First-principles data

With r2SCAN, we obtain for a neutral Al vacancy in MoAl2 (P4/mmm) (under +0.75% of biaxial strain in the (001) plane, 48-atom cell) a density of states within about 0.4 eV of the Fermi level of 0.465 states/eV per atom. Calculations on TiTaSi4 (F222) with rSCAN yield a density of states within about 0.4 eV of the Fermi level of 0.268 states/eV per atom. With revPBE, we obtain for Ni<sub>2</sub>Co<sub>2</sub>Fe<sub>3</sub>Al (I4mm) a density of states within about 0.4 eV of the Fermi level of 0.905 states/eV per atom, a spin polarisation near the Fermi level of -60.78 % and a largest spin moment on one atom of 2.853 μB. With PBEsol, we obtain for niobium-site scandium (ScNb) (site 2 of 2) in NbSiC<sub>2</sub> (P3m1) (1 in every 8 substituted) a density of states within about 0.4 eV of the Fermi level of 0.324 states/eV per atom.